Computed values

r²SCAN predicts that a Zn atom (bonded to 4 O; 3.29 Å from the defect) at an O vacancy (charge 0; the missing O was bonded to 2 In and 2 Ga; nearest metals In at 1.6 Å, Ga at 2.0 Å, Ga at 2.4 Å, In at 2.6 Å and Zn at 2.9 Å) in a-InGaZnO4 (remark: not checked against measurements; a learned potential made the glass; with the core hole its sign may differ) has an initial-state Zn 1s binding-energy shift (relative to its element's mean in the defect-free film) of 0.64 eV and an initial-state Zn 1s binding-energy shift (relative to the same atom without the defect) of 0.21 eV.